DFT results

PET-OMAD-S (machine-learned potential) predicts that the (010) facet of In3Al2As4Sb (No. 44) (4.3 Å thick film) has an E_surf of 0.51 J/m^2.
DFT-PBEsol gives the (100) facet of In4GaAs2Sb3 (No. 44) (8.9 Å thick film) an E_surf of 0.44 J/m^2.
r²SCAN-L predicts that Ti3Pd2PtGe2Si (No. 38) has an excess enthalpy over a mechanical mixture of P-62m Ti3Pd3Ge2Si and P-62m Ti3Pt3Ge2Si of -4.694 meV per atom.
DFT-PBEsol predicts that a neutral antimony-on-magnesium antisite (Sb(Mg)) (site 2 of 5) in Mg15Sb (No. 187) (cell size N_atoms = 48) has a density of electronic states g(E) within roughly 0.4 eV on either side of the Fermi level of 0.425 states/eV per atom.
DFT (r2SCAN) predicts that ZrTa2WC4 (No. 160) has an atomic volume of 11.3 A^3/atom.
DFT (r2SCAN) gives the (11-20) surface of Ca4MgTe5 (R-3m) (8.8 Å film) a calculated lowest direct bandgap of 2.272 eV.
rSCAN predicts that a neutral neon interstitial (Ne(i)) in HfZr6In (No. 187) (24-atom supercell, referenced to the pure elements) (remark: doubtful: it includes the strain energy of another functional's geometry) has a formation enthalpy of 4.11 eV.
hybrid DFT (HSE06) predicts that a neutral gallium-on-silicon antisite (Ga(Si)) in Sc3NiGa3Si2 (No. 157) (cell size N_atoms = 27) has a density of electronic states g(E) within roughly 0.4 eV on either side of the Fermi level of 0.335 states/eV per atom.
DFT-PBEsol gives the (100) facet of BaMg5Ga2 (No. 71) (11.2 Å thick film) a density of electronic states g(E) within roughly 0.2 eV on either side of the Fermi level of 0.546 states/eV per atom.
hybrid DFT (HSE06) gives the (10-10) facet of Mg3Y3Au2Cu (No. 189) (13.0 Å thick film) (remark: doubtful: it includes the strain energy of another functional's geometry) an E_surf of 1.28 J/m^2.
WC predicts that the (11-20) facet of MgCd2HgTe4 (No. 160) (11.5 Å thick film) (remark: doubtful: it includes the strain energy of another functional's geometry) has an E_surf of 0.30 J/m^2.
DFT-PBEsol gives the neutral yttrium vacancy (V(Y)) (5-fold site) in YC (No. 12) (24-atom supercell, C-rich conditions) a formation enthalpy of 3.17 eV.
PBEsol+SOC gives the (10-10) surface of MnAl6Si2 (P-62m) (5.9 Å film) a magnetic moment per atom of 0.14 μB/atom.
DFT (LDA) gives Co5Si (P4/mmm) a density of electronic states g(E) within roughly 0.2 eV on either side of the Fermi level of 1.058 states/eV per atom, an electron spin polarization in an energy window around EF of -57.15 % and a maximum site-projected spin moment of 1.617 μB.
HSE06+BSE gives AlSiO3 (P-31m) a binding energy Eb of the lowest-energy direct exciton of 1.284 eV, a photon energy of the first optically allowed exciton resonance of 5.782 eV and a 589 nm refractive index with excitonic contributions included of 1.849.
DFT (r2SCAN) gives the (110) facet of Nb3Au2 (No. 139) (9.5 Å thick film) an average nearest-neighbor distance of 2.760 Å, a z_max − z_min of the slab's atomic positions of 7.364 Å and a shortest interatomic distance of 2.695 Å.
hybrid DFT (HSE06) gives the (100) surface of Ga2AsSb (Pmn21) (10.4 Å film) a calculated bandgap of 1.22 eV. In the lab, bulk GaAs0.5Sb0.5 (alloy, F-43m) shows a band gap of 0.81 eV.
DFT (r2SCAN) predicts that the (010) facet of LuH2O2Cl (No. 11) (5.2 Å thick film) has an E_surf of 0.65 J/m^2.
DFT-PBEsol predicts that the (010) facet of Nb2WMo3 (No. 65) (6.7 Å thick film) has a density of electronic states g(E) within roughly 0.2 eV on either side of the Fermi level of 1.095 states/eV per atom.
DFT-PBEsol gives PbCdSn2TeSe3 (Pmmm) a theoretical density of 7.096 g/cm³, an average nearest-neighbor distance of 2.943 Å, a cell parameter a of 4.252 Å, a unit-cell edge length b of 5.984 Å, a cell parameter along the c axis of 8.475 Å and an average distance between Se and its 6 nearest neighbours of 2.988 Å.
optB86b-vdW predicts that a lead substitutional on titanium (Pb(Ti)) in tetragonal SrTiO3 (1 out of 8) (remark: doubtful: it includes the strain energy of another functional's geometry) has an energy of substitution of 8.18 eV.
SOGGA gives an antimony substitutional on germanium (Sb(Ge)) (next to 4 Si) in SiGe (No. 115) (1 out of 32) (remark: doubtful: it includes the strain energy of another functional's geometry) an energy of substitution of 0.79 eV.
DFT-PBEsol gives the (100) facet of ZrTaN3 (No. 62) (8.6 Å thick film) a calculated lowest direct bandgap of 0.689 eV.
MACE-MPA-0 (machine-learned potential) predicts that the (100) facet of TaV5C4 (No. 12) (18.4 Å thick film) has an E_surf of 2.21 J/m^2.
r²SCAN+SOC predicts that Au substituting for Ag (4-fold site) in BaAg2BiP (P4/nmm) (1 in 16) has a density of electronic states g(E) within roughly 0.4 eV on either side of the Fermi level of 0.247 states/eV per atom.
hybrid DFT (HSE06) predicts that Pb2TiSnO6 (P4/mmm) has a ΔEf of -1.88 eV atom⁻¹.
N12 gives a bismuth substitutional on antimony (Bi(Sb)) (site 2 of 4) in In3Ga2PSb4 (No. 160) (1 out of 16) (remark: doubtful: it includes the strain energy of another functional's geometry) an energy of substitution of 0.37 eV.
BEEF-vdW predicts that a neutral nitrogen-on-carbon antisite (N(C)) in Ti3CrCN3 (No. 160) (cell size N_atoms = 32) has a density of electronic states g(E) within roughly 0.4 eV on either side of the Fermi level of 0.364 states/eV per atom, an electron spin polarization in an energy window around EF of -7.68 %, a total spin moment ms of the cell of 8.635 μB and a maximum site-projected spin moment of 2.273 μB.
DFT-PBEsol predicts that the (100) facet of BaCo2Ge2 (No. 139) (5.9 Å thick film) has a calculated bandgap of 0.00 eV.
DFT-PBEsol gives the (010) facet of NbW (No. 38) (11.2 Å thick film) (remark: doubtful) a density of electronic states g(E) within roughly 0.2 eV on either side of the Fermi level of 0.986 states/eV per atom.
vdW-DF-C09 gives the (0001) facet of Ta2Nb5 (No. 166) (13.3 Å thick film) (remark: doubtful: it includes the strain energy of another functional's geometry) an E_surf of 3.15 J/m^2.
v2-sregTM predicts that a neutral hydrogen interstitial (H(i)) in MgScRh4 (No. 216) (cell size N_atoms = 24) has a density of electronic states g(E) within roughly 0.4 eV on either side of the Fermi level of 0.740 states/eV per atom.